Simulation summary

| formula | symmetry | system | method | remark | EA [eV] |
|---|---|---|---|---|---|
| Li2TeS3 | P21/c | (001) surface, 3.8 Å film | LDA | - | 4.1 |
| orthorhombic S3SeSnZr | Pmn2_1 | ultrathin sheet, N = 3 layers | r2SCAN+D3(BJ) | doubtful | 6.2 |
| Br2SeSr2 | - | Cl atom occupying a Br lattice site in a sheet, 1 in every 14 substituted | PBEsol | doubtful | 3.3 |
| orthorhombic F3HMgRb2 | Immm | (100) surface, 6.1 Å thick layer | PBEsol | - | 0.9 |
| LaAl3O6 | C2/c | (001) surface, 5.4 Å film | PBEsol | - | 1.9 |
| inverse perovskite Ba3GeO | Pnma | (001) surface, 7.4 Å thick layer | r²SCAN | - | 1.5 |
| Cd4HgS2Se3 | R3m | (11-20) surface, 8.5 Å film | r²SCAN | - | 4.4 |
| tetragonal O4TaY | I4_1md | (110) surface, 9.8 Å thick layer | HSE06 | - | 2.7 |
| orthorhombic I5Na4Tl | Immm | (100) surface, 9.1 Å thick layer | HSEsol | - | 2.0 |
| monoclinic As2Ga3P | C2 | (100) surface, 11.8 Å thick layer | vdW-DF-cx | - | 3.9 |
| GaS2 | P-1 | sheet, 1 layer | HISS | - | 3.3 |
| MnO8Pt3 | - | Sb atom occupying a Pt lattice site in a sheet, 1 in every 9 substituted | HSE06 | doubtful: the cell may not be fully relaxed | 6.5 |
| monoclinic CaO2 | C2/c | (010) surface, 7.1 Å thick layer | LDA | - | 1.9 |
| monoclinic S5SeZn6 | C2 | (100) surface, 5.7 Å thick layer | r²SCAN | - | 3.4 |
| rhombohedral ordered Mg0.4Cd0.6S | R-3m | (11-20) surface, 7.5 Å thick layer | r2SCAN+D4 | - | 4.2 |
| orthorhombic CaH4Pt | Immm | (001) surface, 10.2 Å thick layer | PBEsol | - | 4.6 |